Ba5Bi3O11 (Amm2) by HSE06 → theoretical electronic band gap 0.5 eV
plutonium triiodide (R-3, rhombohedral) by r2SCAN+rVV10 → theoretical electronic band gap 1.0 eV
Mg3Pd2As2 (Pbcm, orthorhombic) by HSE06 → theoretical electronic band gap 0.0 eV
Sr2BiNbO6 (P4mm, tetragonal) by HSE06 → theoretical electronic band gap 3.1 eV
Rb2CrCl2F4 (I4/mmm, tetragonal) by HSE06 → theoretical electronic band gap 2.6 eV
Rb2KTlBr4 (P2/m, monoclinic) by HSE06 → theoretical electronic band gap 4.6 eV
C10H6N2O4 (C2/c, monoclinic) by r2SCAN+rVV10 → theoretical electronic band gap 2.5 eV
Zr7Co3 (P63mc, hexagonal) by r2SCAN → theoretical electronic band gap 0.0 eV